DFT results

optB88-vdW gives Te_Sn[0] in SnGeSeTe (R3m) (28-site supercell) (remark: doubtful: the moment doesn't fit the electron count, so bands are partly filled on this k-mesh) a total spin moment ms of the cell of 0.514 μ_B and a largest atomic spin magnetic moment of 0.195 μ_B. TM gives Cs_i[0] in Cs2MoF5 (P4/mmm) (32-site supercell) (remark: doubtful) a total spin moment ms of the cell of 0.004 μ_B and a largest atomic spin magnetic moment of 2.291 μ_B. DFT-PBEsol gives Sn_Al in L12 uranium trialuminide (1 out of 24) (remark: not the ground state; doubtful) a total spin moment ms of the cell of 17.84 μ_B. DFT-PBEsol gives Ru substituting for Fe in Ba3MgFe2O9 (P-3m1) (1 in 6) a total spin moment ms of the cell of 0.000 μ_B and a largest atomic spin magnetic moment of 2.122 μ_B.